Calculated properties

NV⁻ in 3C-SiC with side Ge and back Sn at (0, +1, −1)% strain; VASP (PBE); D_ZFS 1547 MHz; isotropic hyperfine coupling of ¹³C at C1 81.1 MHz; b(¹³C) at C1 21.3 MHz